Computed values

elpasolite Cs2LiLaCl6 (Fm-3m), at 3 GPa
functional: PBEsol+D3(BJ)
volume: 26 Å³ per atom

MnFe2Pd4Ni5 (Pmm2)
functional: GGA-PBEsol
volume: 12 Å³ per atom